Computed values

Within HSE06, an N vacancy near the interface of amorphous Al2O3 on amorphous Si3N4 (3.1 Å into the amorphous Si3N4 from interface 2, at a site bonded to 3 Si) (remark: one site in one model; shallow levels aren't counted) is found to have a stable charge with the Fermi level at the VBM of amorphous Si3N4 of 3 e and a stable charge with the Fermi level at the CBM of amorphous Si3N4 of -1 e.